zinc-blende InP in F-43m, interstitial H, charge 0, spin 1/2, about C3v symmetry, nucleus: In with 4 P at 2.55 to 2.56 Å, 4.23 Å from the atom with the most spin, mean of 3 alike by HSE06 (remark: this charge is never the stable one; the isotropic part lacks core polarization) -> A(¹¹⁵In) principal value (smallest in magnitude) 143 MHz, intermediate-magnitude principal value of the ¹¹⁵In hyperfine tensor 146 MHz, largest-magnitude principal value of the ¹¹⁵In hyperfine tensor 164 MHz